rev-vdW-DF2 run on reaction Al(C2H5)3* → Al(C2H5)2* + C2H5* on Al-terminated θ-CuAl2(001) precovered with 2.2 Me-amd per nm², 1.83 nm² cell, Me-amd: N,N'-dimethylacetamidinate (remark: this method missed its lab check on clean surfaces' barriers; the layer has a lower arrangement that the search missed; the barrier may be too high, as the path starts above the reactants' lowest state; the saddle has no imaginary mode on a rigid slab; the layer rearranges into a higher form than its reference, and a lower one may exist) finished: TS energy vs. gas-phase reactant = -0.65 eV
ωB97M-V/C-PCM//B3LYP-D4 run on combined attack of H3PO4 and H3O⁺ on Si(OH)3–OB(OH)2 with Si–O bond rupture in water (molecular model of borosilicate glass), microsolvated by 3 additional H2O, c(preassociated etchant) = 1 mol/L, associative path (remark: this method missed its lab check; the change with temperature is unreliable) finished: lg(k/s⁻¹) per bond from Eyring theory at 80 °C and c(preassociated etchant) = 1 mol/L = -0.8, lg(k/s⁻¹) per bond from Eyring theory at 160 °C and c(preassociated etchant) = 1 mol/L = -0.6
HSE06 run on wurtzite GaN in P63mc, Mg on Ga's site next to a vacancy of Ga, net spin 2 μB at charge +2 and 1 μB at charge +1 (remark: the same atoms are lower as another defect) finished: mass-weighted structural difference ΔQ = (Σ mi ΔR_i²)^½ between charge states +2 and +1 = 2.03 amu^½ Å, peak atomic displacement for the +2/+1 charge-state pair = 0.21 Å
r2SCAN run on InP in F-43m, interstitial Ni at the P core of the 30° Shockley partial, Burgers vector 1/6⟨112⟩, line along ⟨110⟩, glide plane (111), core structure: glide set, with its core atoms paired along the line, one defect per 16.7 Å of line (remark: this method missed its lab check in Si) finished: dislocation binding energy of the defect with charge 0, positive if attractive = 0.82 eV
r2SCAN ΔSCF on r2SCAN+rVV10 geometries run on hydroxylated β-Ga2O3(010), with 5.8 terminal OH and 5.8 bridging OH per nm², surface O atom (bonded to H and Ga, and to Ti of the adsorbate; 0.4 Å below the adsorbate-free surface's top heavy atom; one of 2 alike) beside the adsorbed product of the step O-H* + Ti(OiPr)4 → O-Ti(OiPr)3* + iPrOH, coverage 0.73 per nm² (remark: its lab check passed, but had no case like this; the product may have lower forms) finished: O 1s BE (vs. E_vac of the adsorbate-free surface, one-point calibration to experiment) = 537.13 eV, O 1s CLS relative to the substrate component = 1.39 eV, O 1s CLS in the initial-state approximation, relative to the substrate peak = 0.65 eV, ΔBE_final(O 1s) vs. substrate peak = 0.74 eV
r2SCAN + harmonic transition-state theory run on unsaturated bond on a Ga atom bonded to three As atoms, close to the interface of Al2O3 on In0.5Ga0.5As(110), 0.8 Å into the In0.5Ga0.5As from interface 2, the lower (110) face of In0.5Ga0.5As against Al2O3, total charge 0, reaction: Ga-H → bare Ga + H in a nearby bond (remark: one path at one site in one model; the bonds that change differ from those named; only H's modes are counted; no tunnelling; not checked against measurements) finished: deuterium kinetic isotope effect (kH/kD) on the forward rate constant at 125 °C = 1.8, deuterium kinetic isotope effect (kH/kD) on the forward rate constant at 400 °C = 1.6
RPBE on r2SCAN geometries run on ZrC in Fm-3m, Co on C's site, rich limits set by the pure elements or spontaneous vacancies, ignoring other compounds (remark: not checked against measurements) finished: defect formation energy of dissolved Co, Zr-rich chemical potentials, bulk Co reference = 3.45 eV, defect formation energy of dissolved Co, C-rich chemical potentials, bulk Co reference = 4.32 eV
DD-r2SCAN run on monoclinic zirconia in #14, Nb_{Zr}, spin state with total moment 0 μB for defect charge +1 and 1 μB for defect charge 0 (remark: such values missed their lab check) finished: E_rel (q = +1, from the q = 0 geometry) = 0.93 eV, Huang–Rhys factor in charge state +1, starting from the geometry of charge state 0 = 14, 1D effective phonon energy ħΩ, charge +1, +1/0 CCD = 61 meV, E_rel (q = 0, from the q = +1 geometry) = 0.94 eV, Huang–Rhys factor in charge state 0, starting from the geometry of charge state +1 = 14, 1D effective phonon energy ħΩ, charge 0, +1/0 CCD = 59 meV
optB88-vdW on rev-vdW-DF2 geometries run on bare Al(111) surface, ordered monolayer of the thiol C7H8S (R-SH → RS* + ½ H2, R = benzyl), molecular coverage 4.15 nm⁻², 2 per periodic cell (remark: not checked against measurements; noisy by about 0.05 eV) finished: φ (uncoated substrate) = 4.21 eV
optB86b-vdW on r2SCAN geometries run on PtAl2 (platinum dialuminide) in #225, Hf_{Pt}, Δμi ≤ 0 and vacancy E_f ≥ 0 as the only bounds on the rich limits, no limits from other compounds (remark: not checked against measurements) finished: defect formation energy of dissolved Hf, Pt-rich chemical potentials, bulk Hf reference = 4.59 eV, defect formation energy of dissolved Hf, Al-rich chemical potentials, bulk Hf reference = 1.94 eV
HSE06 run on an O vacancy with added N near the interface of amorphous HfO2 on amorphous SiO2 (model 2), 1.0 Å into the amorphous HfO2 from interface 1 (remark: one site in one model) finished: net spin polarization N↑ − N↓ in charge state +4 = 1 μB, N–O bond length, the shortest bond of the N atom, in charge state +4 = 1.316 Å, intrinsic atomic orbital (IAO) partial charge of N in charge state +4 = 0.11 e, largest Hirshfeld atomic magnetic moment, on N, in charge state +4 = 0.51 μB
DD-r2SCAN run on wurtzite zinc oxide in #186, N_{O}-H_{i} complex, spin-polarized, total moment 1 μB at charge state +1 and 0 μB at charge state 0, not the lowest-energy structure but a metastable one at charge state 0 (remark: the carrier changes its orbital on the way; one vibration describes it poorly; from an extrapolated curve; such barriers missed their lab check, and real ones can be far lower) finished: classical barrier for hole capture at charge state 0 (configuration-coordinate diagram) = 0.02 eV
HSE06 at r2SCAN's lattice run on zinc-blende GaAs in F-43m, interstitial N, charge -1, Cs symmetry, local vibrational mode: the highest of 3 finished: harmonic frequency calculated in the 64-atom host supercell with one k-point = 823 1/cm
r2SCAN run on beta-silicon nitride, v_{N}-H_{i} complex, N sublattice position coordinated by 3 Si atoms, mean separation 1.74 Å, total spin magnetization 1 μB (charge state -1), 0 μB (charge state -2), metastable state of the -1 defect (remark: one charge is never the lowest (negative U)) finished: mass-weighted structural difference ΔQ = (Σ mi ΔR_i²)^½ between charge states -1 and -2 = 1.67 amu^½ Å, peak atomic displacement for the -1/-2 charge-state pair = 0.24 Å
ωB97M-V/SMD//B3LYP-D4 run on aqueous cleavage of the Ge-O bond of GeH2(GeH3)-OH (a cluster model of germanium) by HF with H3O⁺, microsolvated by 3 additional H2O, c(preassociated etchant) = 1 mol/L, associative path (remark: this method missed its lab check) finished: electronic energy of the reactant complex relative to the isolated reactants = -43.1 kJ/mol
r2SCAN run on IrSi (iridium monosilicide) in #62, one F atom captured by the Ir monovacancy, F coordinated by 1 Si and 1 Ir, vacancy formation energy included, F referenced to F2 gas and removed Ir to elemental Ir (remark: not checked against measurements) finished: solution energy without ZPE correction = -0.07 eV, solution energy E_sol including zero-point energy = -0.04 eV
r2SCAN run on sphalerite (zinc sulfide), v_{S}-v_{Zn} complex, net charge -2 e finished: average net Bader charge of 3 zinc atoms at a distance of 2.5 Å from the defect centre = 0.66 e, average net Bader charge of 3 sulfur atoms at a distance of 2.8 Å from the defect centre = -0.91 e, average net Bader charge of 6 sulfur atoms at a distance of 3.8 Å from the defect centre = -0.94 e, average net Bader charge of 6 zinc atoms at a distance of 3.9 Å from the defect centre = 0.92 e
PBE0-D3(BJ)//ωB97X-D3(BJ) run on the gas-phase dissociative ionization e⁻ + CrCp(CO)(NO) → Cr(CO)(NO)⁺ + Cp + 2 e⁻ (remark: not checked against measurements) finished: 0 K thermochemical threshold energy = 10.82 eV
RPBE//rev-vdW-DF2 run on H transfer to the surface (SiH2Cl2* → SiHCl2* + H*) on the Si-terminated TaSi2(10-12) slab with a preadsorbed F layer of 15.7 atoms nm⁻², 1.53 nm² of surface per periodic cell (remark: the layer has a lower arrangement that the search missed; the surface itself rearranges; counts from the reactant's rearranged layer; the search may have missed a lower arrangement of the layer; may include a further rebuilding of the surface; it binds differently on the clean surface) finished: coverage-induced shift of the transition-state energy from its clean-surface value, both relative to the gas phase = 2.50 eV
HSE06 run on diamond cubic silicon in #227, Ga_{Si}-Se_{Si} complex, lowest-energy structure taken separately for each charge finished: ε(+1/0) − Ev = 0.95 eV, pressure derivative of the (+1/0) level position above the valence-band maximum = -6 meV/GPa, d[EC − ε(+1/0)]/dP = -12 meV/GPa
HSE06 run on 4H-silicon carbide in #186, Pt_{Si}, 4H polytype, charge +1, spin 1/2, on the hexagonal site of Si, about Cs symmetry, nucleus: Si with 4 C at 1.87 to 1.90 Å, 3.14 Å from the atom with the most spin (remark: the isotropic part lacks core polarization) finished: ²⁹Si HFC Axx (principal value of smallest magnitude) = -19.0 MHz, ²⁹Si hyperfine parameter A2 (principal values ordered by magnitude) = -19.2 MHz, ²⁹Si HF tensor principal value Aii (largest in magnitude) = -23.7 MHz
HSE06 run on cubic diamond (carbon), Rh_{C}, spin state with total moment 1 μB for defect charge 0 and 0 μB for defect charge -1 (remark: the spin is unsure; such energies were too low in their lab check) finished: vertical emission energy for radiative electron capture at charge state 0 = 0.84 eV, vertical photoionization energy for electron emission from charge state -1 = 1.43 eV, vertical emission energy for recombination of a valence band hole with the defect in charge state -1 = 3.86 eV, vertical optical ionization energy, hole to the valence band, initial charge state 0 = 4.46 eV
HSE06-D3(BJ)//r2SCAN+rVV10 run on hydroxylated α-cristobalite SiO2(101) (single silanols, 4.9 OH/nm²), reaction Ga-O-H* + Sn(NMe2)4 → Ga-O-Sn(NMe2)3* + HNMe2 (next cycle's ligand exchange; following O-H* + GaMe3 → O-GaMe2* + CH4 and then O-GaMe2* + H2O → O-GaMe(OH)* + CH4 and then O-GaMe(OH)* + H2O → O-Ga(OH)2* + CH4; the grafted Ga is bonded to one O and one OH of the surface), calculated in a cell of 1.63 square nanometers (remark: not checked against measurements; includes a rearrangement of the surface; the starting surface has a lower form) finished: reactant Ead (negative for exothermic adsorption) = -1.93 eV
RPBE//rev-vdW-DF2 run on Cl transfer to the surface (AlCl3* → AlCl2* + Cl*) on the Al-terminated Al3Ti(110) slab with a preadsorbed I layer of 6.4 atoms nm⁻², 1.4 nm² of surface per periodic cell (remark: an adsorbed state may be short-lived; the layer has a lower arrangement that the search missed; the saddle has no imaginary mode on a rigid slab; getting through the layer probably has a higher barrier; the saddle is mainly another motion than the bond's breaking) finished: reaction barrier measured from the adsorbed reactant = 2.56 eV
HSE06 run on ordered Hf0.5Zr0.5O2 in #7, Al_{Hf}-La_{Zr} complex, polar orthorhombic phase, Hf and Zr in alternate (001) planes, charge -1, spin 1/2, about C1 symmetry, nucleus: O with 2 Zr at 2.05 to 2.16 Å and 1 Hf at 2.12 Å, 4.57 Å from the atom with the most spin (remark: this charge is never the stable one) finished: Fermi contact hyperfine coupling a_iso of ¹⁷O = -2.38 MHz, ¹⁷O dipolar hyperfine coupling T (A∥ = a_iso + 2T) = -2.80 MHz, oxygen-17 quadrupole coupling constant (QCC) = 1.70 MHz, η = 0.64, site spin magnetisation (Voronoi-cell integration) = 0.015 electrons, site-projected net spin of p character (PAW sphere) = 0.013 electrons
transition-state theory on RPBE//r2SCAN+rVV10 run on Ta(110) with 4.9 Cl per nm² on its terrace, etch step *TaO + *Cl → TaOCl(g) (the Ta is an adatom, and takes Cl from the terrace), 1.23 nm² cell (remark: not checked against measurements; a higher saddle may lie on the way; its electronic state is in doubt; other bonds change too; the products lie above the transition state) finished: log10(k [s⁻¹]) of the activated step at 25 °C = 9.4, log10(k [s⁻¹]) of the activated step at 250 °C = 10.7, log10(k [s⁻¹]) of the activated step at 600 °C = 11.4
r2SCAN run on amorphous multicomponent oxide with In, Ga and Zn cations in a mole ratio of 3:1:2, In atom (bonded to 5 O; 3.03 Å from the defect) at an O vacancy (charge +2; the missing O was bonded to 3 In; nearest metals In at 2.5 Å, In at 2.6 Å, In at 3.0 Å, Zn at 3.2 Å and Zn at 3.4 Å) (remark: such values missed their lab check, which had only other elements; a learned potential made the glass) finished: ¹¹⁵In nuclear quadrupole coupling constant (C_Q) = 441 MHz, quadrupole asymmetry parameter η = 0.26
r2SCAN+rVV10 run on non-polar orthorhombic ZrO2 (space group Pbcn) co-doped with 12.5 cat.% Sc and 6.25 cat.% W, relaxed lattice parameters and positions (zero stress), one Zr26Sc4W2O64 SQS, no configurational averaging (remark: not checked against measurements) finished: calculated band gap (counting any defect levels) = 3.3 eV
optB88-vdW//rev-vdW-DF2 run on dissociation of adsorbed HCOOH into adsorbed CHOH and O on CH2CHCH2-precovered Mo(110) (2.7 CH2CHCH2 per nm²), 1.12 nm² of surface per periodic cell (remark: the same calculation in rev-vdW-DF2 missed its lab check on clean surfaces' barriers; an adsorbed state may be short-lived) finished: reverse barrier referenced to the products adsorbed separately = 1.56 eV
LAK on r2SCAN geometries run on amorphous In-Zn oxide (In:Zn = 1:3), Zn atom (bonded to 4 O; 2.76 Å from the defect) at an O vacancy holding one H (charge -1; as H on metal; the missing O was bonded to 2 In and 2 Zn; nearest metals Zn at 1.9 Å, In at 1.9 Å, Zn at 2.1 Å, In at 2.4 Å and Zn at 2.7 Å) (remark: such values missed their lab check; a learned potential made the glass; it may ionize in a larger cell; metals trap two of the electrons, and in HSE06 such forms are almost never as stable as charge +1) finished: C_Q (e²qQ/h) of ⁶⁷Zn = 7.4 MHz
r2SCAN run on Si vacancy defect near the (001) Si/Si3N4 interface, 1.2 Å into the Si from interface 1, at a site bonded to 2 N + 2 Si, Fermi level at the VBM of Si, against Si (remark: one site in one model; the defect moves or rebonds away from this site; includes a wider rearrangement of the stack; its rebonding leaves an atom further out short of a bond; not checked against measurements) finished: defect formation energy E_f for q = 0 = 1.61 eV, defect formation energy E_f for q = -1 = 2.26 eV, defect formation energy E_f for q = -2 = 3.53 eV
PBEsol + transition-state theory with r2SCAN vibrations run on MoSi2 in I4/mmm, Mo vacancy (remark: the same calculation in r2SCAN missed its lab check on diffusion in compounds; a lower path may exist; uses lower magnetic states in which it wasn't relaxed) finished: log₁₀(Dd / cm² s⁻¹) of the defect itself at 300 °C, perpendicular to the c axis = -48.3